Simulation summary

C2H4 on OH/H-terminated Si(100)-(2×1), one of each per dimer, with the OH groups all on one side of the dimer row, coverage 0.85 per nm², intact by r²SCAN+rVV10 (remark: at best metastable, as a reacted form is lower in r2SCAN+rVV10) => distortion energy of the surface on adsorption 0.03 eV, E_def(adsorbate) 0.00 eV, interaction energy between the distorted adsorbate and distorted surface -0.34 eV, non-local van der Waals contribution to the adsorption energy -0.12 eV, zero-point vibrational energy difference upon adsorption 0.04 eV, highest adsorbate harmonic frequency 3224 cm⁻¹
Bi(NMe2)3 adsorbed on hydroxylated α-Al2O3(0001), with 15.3 bridging OH per nm², coverage 0.73 per nm², intact by r²SCAN+rVV10 => distortion energy of the surface on adsorption 0.12 eV, E_def(adsorbate) 0.35 eV, interaction energy between the distorted adsorbate and distorted surface -1.68 eV, non-local van der Waals contribution to the adsorption energy -0.61 eV
BuOH adsorbed on amorphous SiO2 with 4.1 Si-CH3 per nm², coverage 0.69 per nm², intact by r²SCAN+rVV10 (remark: one small patch, and a learned potential made the glass) => distortion energy of the surface on adsorption 0.02 eV, E_def(adsorbate) 0.01 eV, interaction energy between the distorted adsorbate and distorted surface -0.63 eV, non-local van der Waals contribution to the adsorption energy -0.39 eV
adsorbed SiHCl3 on clean CoSi2(111) with a Si–Co–Si triple layer as the outermost layer, coverage 0.91 per nm², intact by r²SCAN+rVV10 (remark: at best metastable, as a reacted form is lower in r2SCAN+rVV10) => distortion energy of the surface on adsorption 0.00 eV, E_def(adsorbate) 0.00 eV, interaction energy between the distorted adsorbate and distorted surface -0.40 eV, non-local van der Waals contribution to the adsorption energy -0.30 eV, zero-point vibrational energy difference upon adsorption 0.01 eV, highest adsorbate harmonic frequency 2300 cm⁻¹
H2 adsorbed on bare MgO(100), coverage 0.71 per nm², intact by r²SCAN+rVV10 => distortion energy of the surface on adsorption 0.00 eV, E_def(adsorbate) 0.00 eV, interaction energy between the distorted adsorbate and distorted surface -0.08 eV, non-local van der Waals contribution to the adsorption energy -0.04 eV, zero-point vibrational energy difference upon adsorption 0.06 eV, highest adsorbate harmonic frequency 4346 cm⁻¹
TiCl4 on H-terminated Ge(111), all top-layer Ge dangling bonds capped by H, coverage 0.80 per nm², intact by r²SCAN+rVV10 (remark: the gap nearly closes, so it's sensitive to the cell and method) => distortion energy of the surface on adsorption 0.00 eV, E_def(adsorbate) 0.02 eV, interaction energy between the distorted adsorbate and distorted surface -0.33 eV, non-local van der Waals contribution to the adsorption energy -0.26 eV, zero-point vibrational energy difference upon adsorption 0.01 eV, highest adsorbate harmonic frequency 493 cm⁻¹
SiMe3(OMe) adsorbed on β-Si3N4(0001) with 6.0 NH2 and 6.0 NH per nm², coverage 0.67 per nm², intact by r²SCAN+rVV10 => distortion energy of the surface on adsorption 0.02 eV, E_def(adsorbate) 0.02 eV, interaction energy between the distorted adsorbate and distorted surface -0.53 eV, non-local van der Waals contribution to the adsorption energy -0.30 eV
H2S adsorbed on fluorinated hexagonal La2O3(0001), with 15.0 F per nm², coverage 0.83 per nm², intact by r²SCAN+rVV10 (remark: one of several forms of this termination; the surface is metastable, as it has a lower form) => distortion energy of the surface on adsorption 0.04 eV, E_def(adsorbate) 0.00 eV, interaction energy between the distorted adsorbate and distorted surface -0.56 eV, non-local van der Waals contribution to the adsorption energy -0.12 eV, zero-point vibrational energy difference upon adsorption 0.06 eV, highest adsorbate harmonic frequency 2699 cm⁻¹